Calculated properties

Crystal & Symmetry & System & experiment & Method & Remark & Mean electron effective mass [electron masses] \\
\hline
Cs2 F6 Hf1 & #225 & under an applied pressure of 5 GPa & - & mBJ+SOC & - & 5.19 \\
Ge1 O6 Sr1 Ti2 & #123 & under an applied pressure of 2 GPa & - & mBJ & doubtful & 0.75 \\
Bi2 Br1 Cl4 I1 & - & free-standing 2D crystal, isotropic in-plane strain of +1.5% & - & PBE & - & 0.73 \\
O8 Sc2 Ta1 V1 & #82 & biaxial ε$_{∥}$ = -1.5%, (001) plane & - & r2SCAN & - & 3.37 \\
KScZr2O6 & P4/mmm & - & - & LDA & doubtful & 0.75 \\
As2 Ge1 Mg1 & #33 & - & - & PBEsol & - & 0.08 \\
Al2 Ba1 Nb2 O12 Pb3 & #107 & - & - & RPBE & doubtful & 0.43 \\
Ge1 O8 Zr3 & #25 & - & - & revPBE & - & 0.50 \\
As1 Bi3 O7 & #2 & biaxial ε$_{∥}$ = -1%, (001) plane & - & LDA & - & 0.95 \\
Ge2 In1 Nb1 O6 & #123 & - & - & PBEsol & - & 0.26 \\
Mg2Hg2SeTe3 & Cm & - & - & PBE & doubtful: the gap is so narrow that the bands may be inverted & 0.04 \\
Al2 As1 Sb1 & #115 & - & - & PBEsol & - & 0.13 \\
Hf1 O6 Sr2 Zr1 & #123 & at the lattice parameters of Sr$_{2}$HfTiO$_{6}$ & - & PBEsol & - & 0.46 \\
In2 S1 Se1 & - & free-standing 2D crystal, isotropic in-plane strain of +1.5% & - & PBEsol & - & 0.20 \\
4H-Si & - & - & Si (phase not stated): electron mass 0.19 m_e (light electrons (smaller of two masses)) & GFN1-xTB (tight binding) & - & 0.37 \\
Cs1 H1 O4 S1 & #14 & - & - & LDA & - & 0.51 \\
Ge1 S4 Sn1 & #82 & - & - & PBEsol & - & 0.34 \\
Ga1 In1 O3 & #8 & ε_[010] = +1%, uniaxial & - & PBE & - & 0.17 \\
Cd2 S1 Se1 & #156 & biaxial ε$_{∥}$ = +1.5%, (11$\bar{2}$0) plane & - & PBEsol & - & 0.08 \\
Mo1 S4 W1 & #6 & - & - & GFN1-xTB (tight binding) & doubtful & 0.79 \\
Mg3 Pb1 Se2 Te2 & #160 & - & - & r2SCAN & - & 0.26 \\
Mo1 O12 W3 & #99 & - & - & WC & doubtful & 0.23 \\
Hf1 O4 Zr1 & #65 & biaxial ε$_{∥}$ = +1%, (001) plane & - & PBE & doubtful & 0.83 \\
Mo1 S2 Se2 W1 & #8 & biaxial ε$_{∥}$ = -0.75%, (100) plane & - & GFN1-xTB (tight binding) & doubtful: it relaxed to a cell whose proportions differ from the given one's by over 8% & 1.17 \\
3R-WS$_{2}$ & #160 & - & - & vdW-DF-C09 & - & 0.53 \\
Cl1 I1 Tl2 & #38 & uniaxial ε_[100] = -4.5%, ε$_{⊥}$ = 0 & - & GLLB-SC & - & 0.34 \\
PbSiCSe & R3m & at 2 GPa & - & PBE & doubtful & 0.15 \\
WMoTe4 & - & sheet, -0.8% biaxial strain in its plane & - & PBE & - & 0.49 \\
Mo3 O8 W1 & #187 & - & - & TASK & - & 0.65 \\
C2 Si1 Ti1 & #156 & biaxial ε$_{∥}$ = -1%, (11$\bar{2}$0) plane & - & PBEsol & doubtful: the k-points may have missed a band edge, or a crossing of bands & 0.82 \\
CdAlS2Cl & P2/m & - & - & r2SCAN & - & 0.30 \\
In1 N5 Sc4 & #12 & biaxial ε$_{∥}$ = +2%, (001) plane & - & r2SCAN & - & 0.45 \\